Computed values

r²SCAN predicts that the (0 0 1) surface of Ir2 Zr1 in No. 141 (18.5 Å film) has an E_surf of 2.58 J/m^2.
PET-OMat-S (machine-learned potential) predicts that the (1 0 0) surface of C38-type MnAlGe (7.7 Å film) has an E_surf of 1.33 J/m^2.
HSE06 gives the (10-10) surface of Al1 La2 Pd6 in No. 164 (19.8 Å film) (remark: doubtful: it includes the strain energy of another functional's geometry) an E_surf of 1.28 J/m^2.
PBEsol predicts that the (1 0 0) surface of Mo1 Ni2 Pt1 in No. 119 (7.3 Å film) has an E_surf of 2.87 J/m^2.
r²SCAN+rVV10 gives the (1 0 0) surface of Au1 La1 O3 in No. 11 (15.3 Å film) an E_surf of 0.85 J/m^2.
HSEsol predicts that the (100) surface of LaSnO in P4/nmm (10.1 Å film) (remark: doubtful: it includes the strain energy of another functional's geometry) has an E_surf of 0.77 J/m^2.
r²SCAN predicts that the (11-20) surface of CoPd2Ni4 in R3m (3.9 Å film) has an E_surf of 2.02 J/m^2.
MACE-MPA-0 (machine-learned potential) gives the (11-20) surface of NaBeP in P-6m2 (14.6 Å film) an E_surf of 1.02 J/m^2.
HSE06 predicts that the (100) surface of Ga8Al3 in C2/m (12.8 Å film) (remark: doubtful: it includes the strain energy of another functional's geometry) has an E_surf of 0.58 J/m^2.
MACE-MPA-0+D3(BJ) (machine-learned potential) predicts that the (110) surface of GaAsO4 in C2221 (15.0 Å film) has an E_surf of 0.84 J/m^2.
PBEsol predicts that the (1 0 0) surface of Rh2 Ta1 Zn1 in No. 139 (8.1 Å film) has an E_surf of 2.62 J/m^2.
r²SCAN+D3(BJ)-ATM+SOC gives the (110) surface of MnP-type ZrTe in Pnma (10.0 Å film) (remark: doubtful: it includes the strain energy of another functional's geometry) an E_surf of 1.35 J/m^2.
r²SCAN predicts that the (0001) surface of Co2 Sn3 in No. 194 (6.3 Å film) has an E_surf of 0.80 J/m^2.
SevenNet-l3i5 (machine-learned potential) gives the (1 1 0) surface of La2 Sc1 Zn1 in No. 99 (7.5 Å film) an E_surf of 0.56 J/m^2.
BEEF-vdW gives the (1 1 0) surface of Ba8 Mg1 in No. 139 (10.1 Å film) (remark: doubtful: it includes the strain energy of another functional's geometry) an E_surf of 0.36 J/m^2.
HISS+SOC predicts that the (110) surface of AuBi in Fm-3m (18.6 Å film) (remark: doubtful: it includes the strain energy of another functional's geometry) has an E_surf of 0.44 J/m^2.
PBEsol predicts that the (1 1 0) surface of Ag2 Ca3 Zn1 in No. 123 (5.1 Å film) has an E_surf of 0.65 J/m^2.
LDA gives the (1 0 1) surface of Nb1 Sn2 in No. 140 (10.8 Å film) (remark: doubtful: it includes the strain energy of another functional's geometry) an E_surf of 1.31 J/m^2.
r²SCAN predicts that the (110) surface of CoNiCu3Al5 in P4mm (6.2 Å film) has an E_surf of 1.48 J/m^2.
HSE06 predicts that the (0 0 1) surface of Au2 Nb1 in No. 139 (12.1 Å film) (remark: doubtful: it includes the strain energy of another functional's geometry) has an E_surf of 1.07 J/m^2.
PBEsol gives the (1 1 0) surface of Al1 Au3 Mn2 in No. 99 (7.1 Å film) an E_surf of 1.05 J/m^2.
MS-B86bl gives the (0 1 0) surface of ordered Mg0.4Cd0.6S0.4Se0.6 in No. 8 (6.3 Å film) (remark: doubtful: it includes the strain energy of another functional's geometry) an E_surf of 0.35 J/m^2.
MS1 predicts that the (010) surface of FrPbBi in Imm2 (10.8 Å film) (remark: doubtful: it includes the strain energy of another functional's geometry) has an E_surf of 0.16 J/m^2.
HSE06 predicts that the (1 1 0) surface of Pb6 S5 in No. 12 (5.9 Å film) (remark: doubtful: it includes the strain energy of another functional's geometry) has an E_surf of 0.23 J/m^2.